DFT results

formula; space group; case; functional; remark; formation energy [eV]
Sr3MgAg8; Cm; neutral Mg antisite on the Sr site (next to 12 Ag, 3 Mg and 1 Sr), 36-atom cell, chemical potentials of the pure elements; DFT-r2SCAN; -; 0.41
PbCdSn2Te4; P2/m; neutral Te antisite on the Pb site, 32-atom cell, chemical potentials of the pure elements; DFT-r2SCAN; -; 1.57
Zr2V3W; R-3m; neutral Zr monovacancy, 24-atom cell, chemical potentials of the pure elements; PET-OMAD-S (machine-learned potential); -; 3.99
CeCr2CSi2; P4/mmm; neutral Si antisite on the C site, 24-atom cell, chemical potentials of the pure elements; DFT-HSE06; doubtful: it includes the strain energy of another functional's geometry; 1.56